DFT results

compound	system	functional	remark	log10 uptake rate on Cu(111) minus log10 uptake rate on SiO₂ at 150 °C	log10 uptake rate on Cu(111) minus log10 uptake rate on SiO₂ at 250 °C	log10 uptake rate on Cu(111) minus log10 uptake rate on SiO₂ at 350 °C
clean Cu(111) compared with amorphous SiO₂ with an OH density of 4.1 nm⁻²	initial uptake of tetrakis(ethylmethylamido)hafnium after the inhibitor bis(dimethylamino)dimethylsilane (100 Pa; a layer with a one-molecule gap in each cell wherever it stays), under 10 Pa of precursor	transition-state theory on optB88-vdW//r2SCAN+rVV10 (no better than guessing on published processes)	r2SCAN+rVV10 missed its lab check on sticking probabilities; first steps on ideal surfaces, not a film's selectivity; one patch of a glass that a learned potential made; the slab has a lower form; this approach missed its lab check on selectivity; uptake on Cu(111) may be too high; uptake on SiO2 may be too high	0.0	0.0	-0.2